Computed values

When an O atom (neighbours Ga at 1.82 Å (which has 4 O), Zn at 1.98 Å (5 O), In at 2.14 Å (4 O); 2.4 Å from the defect) at an O vacancy (charge 0; the missing O was bonded to 1 In and 2 Ga; nearest metals Ga at 1.6 Å, In at 1.7 Å, Ga at 2.5 Å, Zn at 3.0 Å and Ga at 3.5 Å) in amorphous InGaZnO4 of low density (5.53 g/cm³) is calculated with r2SCAN (remark: not checked against measurements; a learned potential made the glass; with the core hole its sign may differ), the initial-state oxygen 1s core-electron binding energy minus its mean value in the film without defects is -0.09 eV and the ΔEB(O 1s, initial state) with respect to the same site in the defect-free cell is 0.40 eV.